Calculated properties

Within r2SCAN, Tb$_{2}$Ti$_{2}$O$_{5}$S$_{2}$ (I4/mmm) is found to have a mean Bader charge (Tb) of 2.06 e, a mean Bader charge (Ti) of 2.33 e, a mean Bader charge (O) of -1.24 e and a mean Bader charge (S) of -1.29 e. Within r2SCAN, MnPdAs6 (C2/m) is found to have a mean Bader charge (Mn) of 0.77 e, a mean Bader charge (Pd) of -0.11 e and a mean Bader charge (As) of -0.11 e. Within r2SCAN, La3Pt2Ga3 (P-62m) is found to have a mean Bader charge (La) of 1.46 e, a mean Bader charge (Pt) of -1.46 e and a mean Bader charge (Ga) of -0.49 e. Within r2SCAN, Pt$_{5}$CuZn$_{4}$ (P4/mmm) is found to have a mean Bader charge (Pt) of -0.62 e, a mean Bader charge (Cu) of 0.40 e and a mean Bader charge (Zn) of 0.67 e.